DFT results

[DD-RSH-CAM] ordered GeSe₀.₂₅S₀.₇₅ in P1̄, Sb_Se center, atomically ordered alloy (remark: this charge state isn't settled): nearest-neighbor Sb-Ge distance (charge state +3) = 2.71 Å, displacement of Sb from the lattice site in charge state +3 = 1.77 Å, nearest-neighbor Sb-S distance (charge state +2) = 2.55 Å, displacement of Sb from the lattice site in charge state +2 = 0.80 Å
[r2SCAN+rVV10] ordered GeSe₀.₇₅S₀.₂₅ in P1̄, Sb_Se center, chemically ordered alloy, 2i site, 3 Ge neighbors, mean bond length 2.57 Å: nearest-neighbor Sb-Ge distance (charge state 0) = 2.71 Å, displacement of Sb from the lattice site in charge state 0 = 0.15 Å, nearest-neighbor Sb-Ge distance (charge state -1) = 2.69 Å, displacement of Sb from the lattice site in charge state -1 = 0.16 Å